First-principles data

RhSiSe [P21/c] was studied in r2SCAN+rVV10, where its minimum directional electron effective mass equals 0.29 m0, its m*_e along the heaviest axis equals 1.15 m0, its energy of the next band above the CBM at the same k-point, relative to the CBM equals 0.43 eV, its minimum interband spacing to the next-higher band over near-edge electron states equals 0.00 eV, its energy of the lowest opposite-spin conduction state above the conduction band minimum equals 0.00 eV and its m_h* along the lightest direction equals 0.24 m0.

Within r²SCAN, pyrochlore lutetium stannate is found to have a minimum directional electron effective mass of 0.34 m0, a m*_e along the heaviest axis of 0.34 m0, an electron density-of-states effective mass of 0.34 m0, an energy of the next band above the CBM at the same k-point, relative to the CBM of 2.09 eV, a minimum interband spacing to the next-higher band over near-edge electron states of 1.97 eV and an energy of the lowest opposite-spin conduction state above the conduction band minimum of 0.00 eV.

InZrSe3 [R-3] was studied in r²SCAN, where its minimum directional electron effective mass equals 0.47 m0, its energy of the next band above the CBM at the same k-point, relative to the CBM equals 0.73 eV, its minimum interband spacing to the next-higher band over near-edge electron states equals 0.64 eV, its energy of the lowest opposite-spin conduction state above the conduction band minimum equals 0.00 eV, its m_h* along the lightest direction equals 0.30 m0 and its largest principal effective mass of holes equals 2.40 m0.

Within a calculation of effective masses (r2SCAN on HSE06's structure, without spin-orbit coupling), silicon carbide (SiC) [Pnma] is found to have a minimum directional electron effective mass of 0.30 m0, a m*_e along the heaviest axis of 0.56 m0, an electron density-of-states effective mass of 0.41 m0, an energy of the next band above the CBM at the same k-point, relative to the CBM of 0.21 eV, a minimum interband spacing to the next-higher band over near-edge electron states of 0.20 eV and an energy of the lowest opposite-spin conduction state above the conduction band minimum of 0.00 eV. Experiment gives SiC (alpha, wurtzite, P63mc) an electron mass of 0.6 m_e (300 K).

Within r²SCAN, CaPbS2 [I41/amd] is found to have a minimum directional electron effective mass of 0.21 m0, a m*_e along the heaviest axis of 1.16 m0, an electron density-of-states effective mass of 0.91 m0, an energy of the next band above the CBM at the same k-point, relative to the CBM of 0.00 eV, a minimum interband spacing to the next-higher band over near-edge electron states of 0.00 eV and an energy of the lowest opposite-spin conduction state above the conduction band minimum of 0.00 eV.

Within r²SCAN, O8SnTe3 [Ia-3] is found to have a minimum directional electron effective mass of 1.17 m0, a m*_e along the heaviest axis of 1.17 m0, an energy of the next band above the CBM at the same k-point, relative to the CBM of 0.37 eV, a minimum interband spacing to the next-higher band over near-edge electron states of 0.18 eV, an energy of the lowest opposite-spin conduction state above the conduction band minimum of 0.00 eV and a m_h* along the lightest direction of 13.07 m0.

Within r²SCAN, SSe2 [P2/c] is found to have a minimum directional electron effective mass of 0.21 m0, a m*_e along the heaviest axis of 4.97 m0, an energy of the next band above the CBM at the same k-point, relative to the CBM of 0.52 eV, a minimum interband spacing to the next-higher band over near-edge electron states of 0.34 eV, an energy of the lowest opposite-spin conduction state above the conduction band minimum of 0.00 eV and a m_h* along the lightest direction of 0.78 m0.

rock-salt lithium hydride was studied in r2SCAN+rVV10, where its minimum directional electron effective mass equals 0.31 m0, its m*_e along the heaviest axis equals 0.31 m0, its energy of the lowest opposite-spin conduction state above the conduction band minimum equals 0.00 eV, its m_h* along the lightest direction equals 0.49 m0, its largest principal effective mass of holes equals 0.49 m0 and its depth of the highest opposite-spin valence state below the valence band maximum equals 0.00 eV.